compound & symmetry & system & theory & off-diagonal share of the lattice thermal conductivity at room temperature in an MLIP-based BTE calculation [%] & fraction of the scattering of heat-carrying phonons arising from four-phonon (4ph) processes at room temperature in a Boltzmann transport calculation with a machine learning interatomic potential (MLIP) [%] & MFP below which phonons contribute 50% of κ_lat at room temperature (ML potential, BTE) [nm] & 300 K lattice thermal conductivity (LTC) along a from the Peierls–Boltzmann equation using a machine-learned potential [W/m·K] & b-axis lattice thermal conductivity at room temperature (machine-learned interatomic potential, phonon BTE) [W/m·K] & c-axis phonon thermal conductivity κph at room temperature (Boltzmann transport equation, MLFF) [W/m·K] \\
\hline
Ga₂SiO₅ & P2₁/m & temperature: 300 & Boltzmann equation in PET-MAD, on a structure that the potential relaxed and DFT didn't & 2.76 & 9.5 & 70.8 & 9.33 & 16.67 & 9.16 \\